compound; space group; system; method; remark; result
α-cristobalite SiO2(101) with 4.9 single silanols per nm²; -; etch step (*O)3SiH + H2O(g) → (*O)3Si(OH) + H2(g) (H2O replacing H), 1.63 nm² cell; HSE06-D3(BJ)//r2SCAN+rVV10; -; "calculated energy gap Eg of the thin slab with its surface states prior to the reaction 7.73 eV; slab HOMO energy vs. vacuum before the reaction step -9.00 eV; vacuum-referenced lowest unoccupied eigenvalue of the slab prior to the step -1.27 eV; calculated thin-slab band gap including surface states at the transition state 7.05 eV; calculated post-step slab gap (thin slab, incl. surface states, free of gaseous products) 7.75 eV; top of the slab's occupied states relative to vacuum at the end of the step, with any evolved gas removed -9.19 eV"
Si(110)/SiO2/HfO2 stack; -; "Si atom (bonded to 4 O at 1.60 to 1.64 Å; 4.0 Å from the defect's centre; 1.4 Å into the amorphous SiO2 from the Si/SiO2 interface at the channel's upper face) at a Si dangling bond (backed by three Si, a centre of the Pb family) (charge 0; spin moment 1 μB; 0.9 Å into the Si from the Si/SiO2 interface at the channel's upper face) in a stack"; HSE06 ΔSCF; "atoms' shifts narrowly missed their lab check; one small model of the interface; the mean of any spin-split line; the frozen core made Si's shifts 12% too large in test molecules; includes this model's interface dipole"; silicon 2p core-electron binding energy relative to its average inside the Si with the defect absent 3.05 eV
4H-silicon carbide; -; C self-interstitial (C(i)), 4H polytype, charge +2, Cs symmetry, local vibrational mode: the 2nd highest of 2, an asymmetric Si-C-Si stretch, in a phonon gap; PBEsol at r2SCAN's lattice; its lab check passed, but had no case like this; harmonic wavenumber 699 cm-1
amorphous oxide of In and Zn in the atomic ratio 1:5; -; "O atom (bonded to 1 In and 3 Zn; 3.60 Å from the defect) at interstitial H (charge +1; as a hydroxyl; nearest metals Zn at 2.4 Å, In at 2.8 Å, Zn at 2.8 Å, Zn at 2.8 Å and In at 2.9 Å)"; HSE06 on r2SCAN geometries; "such values missed their lab check; a learned potential made the glass; includes a lasting rearrangement of the glass"; ¹⁷O quadrupole coupling C_Q (eQV_zz/h) -2.27 MHz
an isolated pair of neutral Ge and Sb atoms; -; lowest electronic state found, relative to the separate atoms; scalar-relativistic CCSD(T); not checked against measurements; "energy relative to the separated atoms at R = 1.4 Å 29.77 eV; energy relative to the separated atoms at R = 1.5 Å 18.74 eV; energy relative to the separated atoms at R = 1.6 Å 11.28 eV; energy relative to the separated atoms at R = 1.8 Å 2.829 eV; energy relative to the separated atoms at R = 2 Å -0.804 eV; energy relative to the separated atoms at R = 2.2 Å -2.132 eV"
the reactant complex of the gas-phase ligand exchange MoCp(CO)2(NO) + AlCl3 → MoCl(CO)2(NO) + AlCpCl2; -; singlet; ωB97X-D3(BJ); -; "Mo–C distance (bond broken in the reaction) 2.33 angstrom; Mayer bond order of the reaction's scissile Mo–C bond 1.88; Al–Cl distance (bond broken in the reaction) 2.11 angstrom; Mayer bond order of the reaction's scissile Al–Cl bond 1.14; r(Mo–Cl) for the bond made in the reaction 4.39 angstrom; Mo-Cl Mayer bond order (bond formed by the reaction) 0.00"
O at the 86° (8 -9 1 5)/(4 -3 -1 -15) asymmetric GB in hcp Ru; -; lowest arrangement found, 3.86 solute atoms per nm²; r2SCAN + Landauer transport; "this method missed its lab check on pure metals' clean boundaries; the solute changed the boundary's structure; a lower structure may exist"; "RA_doped − RA_clean 0.089 fΩ m²; areal resistance 0.903 fΩ m²; 1 − T̄ for electrons incident from the (8 -9 1 5) grain (T̄ = mean transmission probability) 56.9 %; 1 − T̄ for electrons incident from the (4 -3 -1 -15) grain (T̄ = mean transmission probability) 62.5 %; specific Landauer conductance (per unit area) 0.6611 ×10¹⁵ S/m²"
interstitial H at the Σ3 (111)[1-10] symmetric tilt grain boundary in CsCl-type NiAl; -; one solute atom per 0.57 nm²; DFT (r2SCAN); not checked against measurements; "Rice-Wang embrittlement energy per solute atom, signed negative for embrittlers and positive for cohesion enhancers, solute at its lowest-energy site on either fracture surface -0.56 eV; solute-induced change in work of separation, with the solute at its most stable site on either fracture surface -0.16 J m-2; free-surface segregation energy ΔE_seg^FS in NiAl, relative to the solute on an interstitial bulk site, for the most stable site on either fracture surface (negative = segregation favored) -1.22 eV"
an isolated pair of neutral H and Y atoms; -; lowest electronic state found, relative to the separate atoms; scalar-relativistic LDA; not checked against measurements; "energy relative to the separated atoms at R = 0.6 Å 64.50 eV; energy relative to the separated atoms at R = 0.7 Å 38.76 eV; energy relative to the separated atoms at R = 0.8 Å 23.69 eV; energy relative to the separated atoms at R = 0.9 Å 14.49 eV; energy relative to the separated atoms at R = 1 Å 8.600 eV; energy relative to the separated atoms at R = 1.1 Å 4.675 eV"
SiHCl3 adsorbed on the Si-terminated TiSi(210) surface (b < c < a); -; -; r2SCAN+rVV10//rev-vdW-DF2; "the same calculation in rev-vdW-DF2 missed its lab check on binding energies; some starts fell apart, so it may be short-lived"; "ΔG_ads (harmonic approximation, 200 °C, 10 Pa) -0.14 eV; ΔG_ads (harmonic approximation, 300 °C, 10 Pa) 0.12 eV; ΔG_ads (harmonic approximation, 400 °C, 10 Pa) 0.37 eV"
gas-phase dissociation C6H5Cl → Ph + Cl; -; parent molecule: chlorobenzene; ωB97M-V//ωB97X-D3(BJ); not checked against measurements; bond dissociation energy at 0 K 4.21 eV
reaction Ta((CH3)3CN)(N(CH3)2)3(NH)* → Ta((CH3)3CN)(HN(CH3)2)(N(CH3)2)2N* on N-terminated ε-TaN(10-11); -; -; RPBE//rev-vdW-DF2; -; reaction barrier measured from the adsorbed reactant 1.35 eV
clean cobalt (0001) surface; -; "MoCl5 adsorbed on a full inhibitor layer of 3-hexyne (bound by hexyne → C6H9* + ½ H2; 3.4 per nm²), less one molecule per cell,, 1.47 nm² cell"; rev-vdW-DF2//r2SCAN+rVV10; not checked against measurements; adsorption energy for molecular (undissociated) adsorption, negative if favorable -2.36 eV
titanium disilicide (TiSi2); Fddd; substrate-free layer, 0.62 nm thick, parallel to the (010) plane, with a the shortest axis and c the longest, 9 atomic layers, both faces Si-terminated and cut 0.72 Å above the next Ti layer; DFT (r2SCAN); -; "relaxed interlayer spacing d_1,2 (layers numbered from the top) 0.686 angstrom; relaxed interlayer spacing d_2,3 (layers numbered from the top) 0.594 angstrom; relaxed interlayer spacing d_3,4 (layers numbered from the top) 0.430 angstrom"
gas-phase dissociation Se(NMe2)2 → Se(NMe2) + NMe2; -; -; CCSD(T)//ωB97X-D3(BJ); not checked against measurements; bond dissociation energy at 0 K 1.90 eV
phosphosilicate glass with one P to eight Si (modelled as Si32P4O74); -; one CO2 molecule; transition-state theory on rev-vdW-DF2 on r2SCAN+rVV10 geometries; "not checked against measurements; the glass is a bond-switching model; uncertain by an order of magnitude or more; a real film may be far more permeable; in some cells what the saddle joins is unconfirmed, or the barrier is only a lower bound for its path"; "log10 of the permeability coefficient in mol/(m·s·Pa) at infinite dilution and 200 °C, median over 5 simulation cells -26.6; log10 of the permeability coefficient in mol/(m·s·Pa) at infinite dilution and 400 °C, median over 5 simulation cells -23.4; log10 of the permeability coefficient in mol/(m·s·Pa) at infinite dilution and 900 °C, median over 5 simulation cells -20.0"
gaseous ReMe4; -; name: tetramethylrhenium; ωB97M-V without VV10//ωB97X-D3(BJ); not checked against measurements; electronic contribution to the mean static polarizability 15.1 Å³
interstitial H at the Σ3 (111)[1-10] symmetric tilt grain boundary in CsCl-type RuAl; -; 3.24 solute atoms per nm²; PBEsol + Landauer transport; "the same calculation in r2SCAN missed its lab check on pure metals' clean boundaries; may not be converged"; "RA_doped − RA_clean 0.11 fΩ m²; areal resistance 1.61 fΩ m²; mean electron reflectance 69.0 %; specific Landauer conductance (per unit area) 0.4293 ×10¹⁵ S/m²"
wurtzite gallium nitride; -; Cd replacing Ga (Cd(Ga)), charge -1, no free-carrier scattering, averaged over directions; HSE06 (partly with r2SCAN force constants) + T-matrix and Boltzmann transport; "the same calculation in r2SCAN missed its lab check on dopants that give free carriers; the defect's scattering is probably a little low"; "critical defect density nc for a 10% loss of lattice thermal conductivity (LTC) at 300 K 6.6e+18 cm⁻³; critical defect density nc for a 50% loss of lattice thermal conductivity (LTC) at 300 K 1.2e+20 cm⁻³"
gold (Au); Fm-3m; O interstitial (O(i)), under 1 bar of O2, if no compound forms; PBEsol on rescaled r2SCAN geometries; the same calculation in r2SCAN missed its lab check on heats of solution; "log₁₀ solubility of O (O/host atomic ratio) at 100 °C -22.4; log₁₀ solubility of O (O/host atomic ratio) at 400 °C -14.3; log₁₀ solubility of O (O/host atomic ratio) at 800 °C -10.5"
GaCl3 + bare wurtzite ZnO(10-10) system; -; coverage 0.75 per nm², intact; HSE06-D3//r2SCAN+rVV10; "not checked against measurements; counts from the monomer, though the vapour can be largely dimers"; electronic adsorption energy ΔE_ads, exothermic negative -3.15 eV
amorphous In-Ga oxide (In:Ga = 3:1); -; O atom (bonded to 3 In at 2.07 to 2.26 Å), defect-free, quenched sample 2; HSE06 on r2SCAN geometries; "such values missed their lab check; a learned potential made the glass"; ¹⁷O quadrupole coupling C_Q (eQV_zz/h) 2.56 MHz
gas-phase dissociative ionization e⁻ + MoCl3(NCMe) → MoCl2(NCMe)⁺ (rearranged) + Cl + 2 e⁻; -; NCMe: acetonitrile; r2SCAN-D4//ωB97X-D3(BJ); not checked against measurements; thermochemical threshold at 0 K 10.53 eV
SiHCl3 on the TiN(111) surface with a full monolayer of O substituting for the next N layer; -; coverage 1.08 per nm², intact; rev-vdW-DF2; "not checked against measurements; an idealized termination"; electronic adsorption energy ΔE_ads, exothermic negative -0.35 eV